{"formula": "triclinic NaZnPOS₃", "sg": "P1", "xc": "r²SCAN", "n-type DOS effective mass [m_e]": 1.6, "effective density of states at the conduction band edge at 300 K [cm⁻³]": 4.9e+19, "energy of the next conduction band above the lowest one [eV]": 0.67, "effective mass of a hole (m*h) [m_e]": 1.8, "m*_DOS,h [m_e]": 4.1, "VB effective density of states at 300 K [cm⁻³]": 2.1e+20}